Task: estimate the B3LYP-D4/C-PCM result for the third intermediate in the aqueous cleavage of the Si-O bond of Si(CH3)2(OH)-OH (a cluster model of a low-k organosilicate) by water (3 further explicit waters, in pure water, associative path; at this point: adduct).
Answer: interatomic distance r(Si-O) for the bond to the departing group 1.814 Å

Q: What does ωB97X-D3(BJ) give for the gas-phase ligand exchange Ni(tmeda)Cl2 + AlI3 → Ni(tmeda)ClI + AlClI2 (tmeda: tetramethylethylenediamine)?
A: The length of the new nickel–iodine bond in the first reaction product is 2.52 Å, the BO_Mayer(Ni–I) of the new bond in product 1 is 0.90 and the Hirshfeld charge of Ni in the first product is 0.24 e.

Q: What does r²SCAN+rVV10 give for an O dangling bond backed by one Si near the amorphous SiO$_2$/monolayer MoS$_2$ interface (2.4 Å into the amorphous SiO2 from interface 2, total charge 0, reaction: O-H → bare O + H on a nearby anion) (remark: one path at one site in one model; not checked against measurements)?
A: The forward activation energy is 2.43 eV, the energy of the transition state relative to the final state is 0.29 eV and the ΔE = E$_{final}$ − E$_{initial}$ is 2.14 eV.

Q: What does r²SCAN + one-dimensional multiphonon theory with HSE06 coupling give for a Se substitutional on O in monoclinic zirconium(IV) oxide (O site in a shell of 3 Zr, mean radius 2.09 Å, charge states +3 and +2 with net moments of 1 μB and 0 μB respectively) (remark: it has rearranged away from the named sites; one charge is never the lowest (negative U); the host also self-traps holes; the repulsion is overstated; depends on where the coupling is taken; such values missed their lab check badly, and real capture can be far faster)?
A: The direct nonradiative multiphonon hole capture cross section at room temperature, initial charge state +2 is 7.1e-20 cm².

Q: What does HSE give for a defect pair of N on a lattice site and S on a lattice site in elemental silicon (charge 0, spin 1/2, about C3v symmetry, nucleus: Si with 4 Si at 2.36 to 2.37 Å, 5.92 Å from the atom with the most spin, mean of 6 alike) (remark: the cell is far too small for this state; sensitive to the k-mesh)?
A: The spin density integrated over the atom's Voronoi cell is 0.008 electrons, the s-orbital spin population in the atom's PAW sphere is 0.002 electrons and the atomic p spin population ρ$_p$ (PAW sphere) is 0.001 electrons.

Task: estimate the rev-vdW-DF2 result for the band of the N-C stretch of CH2 bonded to two Mo and N (mixed with the N-C stretch of CH3 bonded to N; one mode per cell) at the reacting site after the step NMe2* → MeN=CH2* + H* (earlier: NMe2 is adsorbed alone) on clean Mo(110) (cell covering 1.1 square nanometres) (remark: not checked against measurements; the product may have lower forms).
Answer: absolute IR intensity A per cell (E-field perpendicular to the surface) 2.6 km/mol

Q: What does r²SCAN on HSE06 geometries give for a defect pair of a Ti substitutional on Hf and an O vacancy in hafnon (hafnium(IV) silicate) (charge -2, spin 1, about Cs symmetry, nucleus: O with 1 Si at 1.58 Å and 1 Hf at 1.99 Å, 2.89 Å from the atom with the most spin)?
A: The ¹⁷O quadrupole coupling constant is -3.43 MHz and the spin density integrated over the atom's Voronoi cell is 0.013 electrons.

Task: estimate the r²SCAN+rVV10//rev-vdW-DF2 result for the decomposition of adsorbed Si$_3$H$_8$ to adsorbed SiH$_3$SiHSiH$_3$ and adsorbed H on silicon-terminated Mo$_3$Si(110) with 8.9 preadsorbed silicon atoms per square nanometer (1.35 nm² of surface per periodic cell) (remark: the same calculation in rev-vdW-DF2 missed its lab check on clean surfaces' barriers; the barrier may be too low, as DFT didn't follow the whole path).
Answer: forward barrier E$_a$,fwd, referenced to the adsorbed reactant 0.28 eV, activation energy of the reverse reaction from the separately adsorbed products 1.57 eV and E$_{TS}$ − E(gas-phase reactant) -0.27 eV

Task: estimate the r²SCAN+rVV10//rev-vdW-DF2 result for the reaction Al(CH3CH(CH2)CH3)2(acac)* → Al(CH3CH(CH2)CH3)(acac)* + CH3CH(CH2)CH3* on Al/Cu-terminated θ-CuAl2(101) (acac: acetylacetonate) (remark: the same calculation in rev-vdW-DF2 missed its lab check).
Answer: forward barrier E$_a$,fwd, referenced to the adsorbed reactant 0.36 eV and E$_{TS}$ − E(gas-phase reactant) -0.96 eV

Task: estimate the GGA-PBEsol result for Nb_5 on ML 1T-HfS$_2$ (putative global minimum, unreacted with the surface) (remark: the same calculation in r2SCAN+rVV10 missed its lab check; the program warned about an electronic state).
Answer: cluster binding energy per atom with respect to atoms in vacuum (> 0 if bound) 6.04 eV

Task: estimate the r²SCAN+rVV10 result for the band of the bend of OH bonded to Si (mixed with the Si-O stretch of OH bonded to Si; the 2nd highest in wavenumber of 3 such; one mode per cell) at the reacting site before the step Zr-O-H* + HfCl4 → Zr-O-HfCl3* + HCl (earlier: ZrCl4 binds at O-H and loses Cl as HCl, then H2O replaces the grafted group's Cl with OH, releasing HCl (three times)) on α-cristobalite SiO2(101) with 4.9 single silanols per nm² (1.6 nm² cell).
Answer: share of the assigned vibration in the band 51 %

Q: What does optB88-vdW//rev-vdW-DF2 give for the splitting of surface-bound SiH$_2$I$_2$ into adsorbed SiHI$_2$ and one hydrogen adatom on the silicon-terminated (10$\bar{1}$2) face of TaSi$_2$ precovered with 15.7 fluorine atoms per square nanometer (1.53 nm² of surface per periodic cell) (remark: the same calculation in rev-vdW-DF2 missed its lab check on clean surfaces' barriers; the surface itself rearranges; it may split as it lands; the layer has a lower arrangement that the search missed; the layer rearranges into a lower form than its reference; the search may have missed a lower arrangement of the layer; may include a further rebuilding of the surface)?
A: The forward barrier E$_a$,fwd, referenced to the adsorbed reactant is 1.17 eV.

Q: What does ωB97X-D3(BJ) give for gaseous NbO(OH)(OiPr)2 (name: hydroxodiisopropoxooxoniobium)?
A: The ZPE correction is 5.831 eV.

Q: What does r²SCAN+rVV10//rev-vdW-DF2 give for the reaction (CH3)2NNH2* → CH3N(CH2)NH2* + H* on Ru(0001) precovered with 1.3 hfac per nm² (1.59 nm² cell, hfac: hexafluoroacetylacetonate) (remark: the same calculation in rev-vdW-DF2 missed its lab check on clean surfaces' barriers; the clean surface's cell may differ in width)?
A: The E$_{TS}$(covered) − E$_{TS}$(clean), both relative to the gas phase is -0.62 eV.

Task: estimate the transition-state theory on RPBE//r²SCAN+rVV10 result for the etch step CH3F(g) → CH3 (on 3 Ta) + F (on 3 Ta) (CH3F breaking its C-F bond) on clean Ta(110) (simulation cell with a 1.23 nm² cross-section parallel to the surface) (remark: not checked against measurements).
Answer: log10 r (r in s⁻¹ per free site) from the gas phase at 1 Torr, 25 °C -8.4, log10 r (r in s⁻¹ per free site) from the gas phase at 1 Torr, 250 °C -3.3 and log10 r (r in s⁻¹ per free site) from the gas phase at 1 Torr, 600 °C -0.4

Task: estimate the ωB97M-V/SMD//B3LYP-D4 result for the first transition state in the aqueous cleavage of the Si-Si bond of SiF3-SiH2PH2 (a cluster model of phosphorus-doped silicon) by water (3 further explicit waters, in pure water, associative path; at this point: Si-O forms and H transfer).
Answer: Si–Si(leaving group) Wiberg bond index 0.88, IAO charge on the central Si atom 1.66 e, leaving-silicon IAO charge 0.29 e and Wiberg bond index of the forming Si–O bond 0.24